Compound & Symmetry & Method & Result & measured \\
\hline
LiCeTe2 & No. 166 & r2SCAN+rVV10 & volume per atom 30.8 A^3/atom & - \\
K3TlI4 & No. 139 & r2SCAN+rVV10 & minimum K–I interatomic distance 3.49 Å; minimum Tl–I interatomic distance 3.49 Å & - \\
γ-Zr(H2PO4)(PO4)·2H2O & - & r2SCAN+rVV10 & ΔE_hull 14 meV per atom; cohesive energy 4.95 eV/atom; mass per unit volume 2.48 g/cm3 & density 2.43 g/cm³ (γ) \\
Ca2GeO4 & Fddd & r2SCAN meta-GGA & K/G 2.26; compressional wave velocity 6.60 km s⁻¹; vt 3.49 km s⁻¹; average elastic wave velocity vm 3.90 km s⁻¹; Debye temperature (ΘD) 482 K; minimal lattice thermal conductivity (k_min) 1.3 W m-1 K-1 & - \\
Ga4Te3 & No. 58 & r2SCAN+rVV10 & Ga–Ga nearest-neighbor distance 2.46 Å; minimum Ga–Te interatomic distance 2.67 Å & - \\
Sr2PtIrN2 & No. 47 & r2SCAN meta-GGA & worst-axis ρ0λ 143 ×10⁻¹⁶ Ω m² & - \\
FeV3S6 & No. 182 & r2SCAN meta-GGA & electronic density of states at the Fermi level N(EF) 0.41 per eV per atom & - \\
SnTeS4 & P2/m & r2SCAN+rVV10 shifted to the HSE06 gap & refractive index at 25° from [001] at a wavelength of 589 nm 3.67; real part of the refractive index at 589 nm with the electric field 25° off the a axis 3.94; refractive index for 589 nm light polarised parallel to the b-axis 4.87 & - \\